DFT results

DFT-r2SCAN predicts that rhombohedral InBNSb (R3m) has a density of states N(E) averaged over approximately EF ± 0.2 eV of 0.115 states/eV per atom.